Calculated properties

In experiments on BaTe (cubic, Fm-3m), the electron affinity is 1.43 eV (298 K). When a (110) slab of NaCl-type barium telluride (22.6 Å thick film) is calculated with DFT (PBEsol), the CBM depth below vacuum is 2.8 eV.
We ran r2SCAN meta-GGA on a (001) slab of rocksalt yttrium mononitride (12.1 Å thick film) and found that its CBM depth below vacuum is 2.7 eV.
We ran DFT-LDA on a (010) slab of CuGaSSe [Cc] (3.9 Å thick film) and found that its CBM depth below vacuum is 3.9 eV.
When K3Sb (cubic, Fm-3m) is measured, the electron affinity is 0.9 eV (p-type photocathode). We ran DFT (PBE) on a (110) slab of cubic potassium antimonide (8.9 Å thick film) and found that its CBM depth below vacuum is 2.7 eV.
When the (010) surface of CdBiS2Br [C2/m] (4.0 Å film) is calculated with DFT (PBEsol), the CBM depth below vacuum is 4.0 eV.
When a (100) film of Cu3In2AlO6 (about 14 Å thick (on the ordered crystal's own axes), with Se for the outermost O) is calculated with DFT (PBE), the CBM depth below vacuum is 4.9 eV.
We ran DFT (PBEsol) on a (100) slab of GaAl$_2$As$_3$ [I$\bar{4}$m2] (10.1 Å thick film) and found that its CBM depth below vacuum is 4.5 eV.
We ran r2SCAN meta-GGA on a (010) slab of M'-lutetium tantalate [P2/c] (10.8 Å thick film) and found that its CBM depth below vacuum is 3.5 eV.
When a nanosheet of ZrSe$_3$ (zirconium triselenide) [P2$_1$/m] (1-layer-thick film) is calculated with rev-vdW-DF2, the CBM depth below vacuum is 5.2 eV.
When a (11$\bar{2}$0) slab of Ga$_2$AlP$_3$ [P3m1] (3.8 Å thick film) is calculated with HSE06@PBE, the CBM depth below vacuum is 3.5 eV.
Experiment gives SnS2 (P-3m1) an electron affinity of 4.16 eV (single crystal, 300 K, slight surface contamination, possible band bending, XPS and IPES). We ran HSE06@PBE on a sheet of 4H-SnS2 [P63mc] (2 layers) and found that its CBM depth below vacuum is 5.0 eV.
When the (100) surface of BaLi2GeS4 [I-42m] (16.7 Å film) is calculated with HSE06@PBE, the CBM depth below vacuum is 3.6 eV.
When a (100) slab of Ga$_2$Al$_3$Sb$_5$ [C2] (14.6 Å thick film) is calculated with PW91, the CBM depth below vacuum is 4.0 eV.
When a (001) slab of silicon-I (H-terminated 16.3 Å slab) is calculated with DFT (PBE), the CBM depth below vacuum is 3.9 eV.
When a (11$\bar{2}$0) slab of SnGe$_2$SeTe$_2$ [P3m1] (8.5 Å thick film) is calculated with rSCAN, the CBM depth below vacuum is 4.1 eV.
Experimentally, ZrO2 (phase not stated) has an electron affinity of 2.5 eV. We ran DFT (PBEsol) on a (100) slab of t-zirconium dioxide (7.2 Å thick film) and found that its CBM depth below vacuum is 2.5 eV.
When a nanosheet of PtS$_2$ (platinum(IV) sulfide) [P$\bar{3}$m1] (thickness of 5 layers) is calculated with DFT-LDA, the CBM depth below vacuum is 5.2 eV.
We ran DFT (PBEsol) on a (11$\bar{2}$0) slab of TiSiC$_2$ [P3m1] (6.5 Å thick film) and found that its CBM depth below vacuum is 3.5 eV.
We ran HSE06 hybrid DFT on a (11$\bar{2}$0) slab of ScAlN$_2$ [P$\bar{6}$m2] (7.0 Å thick film) and found that its CBM depth below vacuum is 1.9 eV.
When a nanosheet of SnGeSSe [Pm] (thickness of 4 layers) is calculated with DFT-LDA (remark: doubtful), the CBM depth below vacuum is 4.5 eV.
We ran DFT-LDA on a nanosheet of AlBCO [P3m1] (thickness of 3 layers) (remark: doubtful) and found that its CBM depth below vacuum is 3.4 eV.
We ran revPBE+D3 on a (11$\bar{2}$0) slab of Cd$_5$S$_3$Se$_2$ [R3m] (4.3 Å thick film) and found that its CBM depth below vacuum is 3.5 eV.
When a (010) slab of HfZrO$_4$ (HZO) [Pmmn] (5.3 Å thick film) is calculated with DFT-LDA, the CBM depth below vacuum is 2.4 eV.
When the (001) surface of HfGeO4 [I41/a] (7.9 Å film) is calculated with revPBE, the CBM depth below vacuum is 3.8 eV.
When the (10-10) surface of wurtzite SnC [P63mc] (15.4 Å film, hydrogen-capped) is calculated with r2SCAN meta-GGA, the CBM depth below vacuum is 2.8 eV.
We ran SCAN on a (100) slab of orthorhombic barium hydride (16.6 Å thick film) and found that its CBM depth below vacuum is 1.8 eV.
We ran DFT (PBEsol) on a silicon-on-germanium substitution in a sheet of Sb$_2$Ge$_3$O$_9$ (1 of 6 replaced) and found that its CBM depth below vacuum is 2.3 eV.
Experiment gives Al2O3 (phase not stated) an electron affinity of 1.92 eV. When a (10$\bar{1}$1) slab of corundum (aluminum oxide) (9.9 Å thick film) is calculated with r2SCAN+D3(BJ), the CBM depth below vacuum is 2.9 eV.
We ran SCAN on a nanosheet of Ge$_5$SiP$_6$ and found that its CBM depth below vacuum is 3.9 eV.
We ran r2SCAN meta-GGA on the (11-20) surface of CdGa4As4S [R3m] (6.0 Å film) and found that its CBM depth below vacuum is 4.6 eV.
We ran DFT (PBE) on a nanosheet of BiI$_3$ (bismuth iodide) and found that its CBM depth below vacuum is 4.0 eV.
We ran DFT (PBEsol) on the (10-10) surface of Cd6Te5Se [P31m] (20.8 Å film) and found that its CBM depth below vacuum is 4.4 eV.